## ordered Mg0.25Cd0.5Zn0.25Se in No. 111
GAM results
reciprocal of the direction-averaged inverse hole effective mass: 0.280 m0
VRH shear modulus G: 17.91 GPa
E_VRH: 46.90 GPa
second-order elastic constant C11: 56.02 GPa
second-order elastic constant C12: 33.59 GPa

## ordered K0.5Na0.5Sr0.5Ca0.5Cl3 in No. 146
DFT (PBEsol) results
remark: doubtful
reciprocal of the direction-averaged inverse hole effective mass: 1.478 m0

## Na3TeF in Pm-3m, +1% biaxial strain in the (001) plane
WC results
reciprocal of the direction-averaged inverse hole effective mass: 0.782 m0

## Y2Si2Se7 in No. 12
mBJ results
reciprocal of the direction-averaged inverse hole effective mass: 0.723 m0

## MgBeMn2Te4 in Cm, +4.5% uniaxial strain along [010], other dimensions held
DFT (r2SCAN) results
reciprocal of the direction-averaged inverse hole effective mass: 0.903 m0
largest on-site spin moment: 4.410 Bohr magnetons

## Cd4Be3S6Se in No. 160
DFT (PBEsol) results
reciprocal of the direction-averaged inverse hole effective mass: 0.463 m0

## CaF2 in No. 225, uniaxial [111] strain of +1%
WC results
reciprocal of the direction-averaged inverse hole effective mass: 1.963 m0

## Cs2GeCl3Br in I4mm, on the lattice of Cs2SnCl3Br
DFT (LDA) results
reciprocal of the direction-averaged inverse hole effective mass: 0.298 m0

## B4PAsSb2 in No. 38
vdW-DF2 results
reciprocal of the direction-averaged inverse hole effective mass: 0.238 m0

## C10H8N2 in P21/c, at 1.5 GPa
DFT (LDA) results
remark: doubtful
reciprocal of the direction-averaged inverse hole effective mass: 3.267 m0

## MgScAlTe4 in No. 82, uniaxial [110] strain of -1%
GLLB-SC results
remark: doubtful
reciprocal of the direction-averaged inverse hole effective mass: 1.013 m0

## delafossite AgAlO2 in No. 166, under uniaxial strain of +1.5% in the [11-20] direction, other dimensions fixed
DFT (r2SCAN) results
remark: doubtful
reciprocal of the direction-averaged inverse hole effective mass: 1.189 m0